Computed values

| formula | space group | method | remark | result |
|---|---|---|---|---|
| BiSbTe3 | P2/m | PBE+D3(BJ) | - | average distance from Bi to its 6 nearest neighbors 3.141 Å |
| BiSbCl8 | Immm, #71 | PBE+D3(BJ) | doubtful: the cells may differ in a second way, such as a distortion that only some of them made, so their differences needn't come from the stated change | average distance from Bi to its 6 nearest neighbors 2.737 Å |
| Bi3Pd6SbSe4 | Cm, #8 | PBE | - | average distance from Bi to its 6 nearest neighbors 2.972 Å; average distance from Sb to its 6 nearest neighbors 2.785 Å |